Formula, Space group, System, Functional, Calculated energy band gap [eV]
Sn2Cs2Cl5I, #38, -, HSE06, 1.94
Sc2O2S, #164, -, PBEsol0, 3.88
LaCuPt2Zn2, Cccm, -, r²SCAN, 0.00
PdHfGe2, #123, -, HISS, 0.00
AuInI2, #12, -, B1WC, 1.11
Li2NaInCl6, R3, -2.4% biaxial strain in the (10-10) plane, GW (G0W0@HSE06), 6.82
HfSnO4, P21/c, -, mTASK, 4.51
PtBa2O4, #55, -, HSE12, 2.87